First-principles data

Calculations on brookite TiO2 (space group Pbca) with DFT-HSE06 yield a calculated direct band gap of 3.890 eV. Experimentally, TiO2 (Pbca) has a band gap of 3.2 eV (brookite, approximate). With DFT-PBEsol, we obtain for the cubic SZn(110) surface (film thickness 9.5 Å) a mean nearest-neighbour (NN) spacing of 2.277 Å, a slab thickness d between the centres of the outermost atoms of 7.857 Å and a shortest interatomic distance of 2.243 Å. Calculations on AlAs₃GaIn₄P₃ (space group Cm) with DFT-r2SCAN yield an electron band mass of 0.07 m_e. Calculations on a neutral S vacancy (V_S) in a sheet of SSeTi (supercell size: 36 atoms) with DFT-r2SCAN yield a largest single-site spin moment (m_max) of 0.178 μB.